Calculated properties

Task: estimate the r2SCAN+rVV10 result for a freestanding (111)-oriented monoclinic HfO$_2$ (P21/c) thin film with a thickness of 5 cation layers (with 2 NH in place of 2 O per face in a 49 Å² surface unit cell) (remark: not checked against measurements; sensitive to the arrangement of H).
Answer: vacuum-level difference ΔE$_{vac}$ between the two sides (absolute value) 0.00 eV and shift in bulk-based ionization potential from the bare-slab value (averaged over both surfaces) -1.02 eV